An O atom (bonded to 2 Ga and 2 Zn; 3.09 Å from the defect) at an O vacancy holding one H (charge -1; as H on metal; the missing O was bonded to 2 In and 2 Zn; nearest metals Zn at 1.7 Å, Zn at 1.9 Å, In at 2.7 Å, In at 2.7 Å and Ga at 3.2 Å) in a-InGaZnO$_{4}$ (cooling rate 270 K/ps) was studied in LAK on r2SCAN geometries (remark: such values missed their lab check; a learned potential made the glass; metals trap two of the electrons, and in HSE06 such forms are almost never as stable as charge +1; includes a lasting rearrangement of the glass), where its ¹⁷O quadrupole coupling constant (C_Q) equals -2.43 MHz.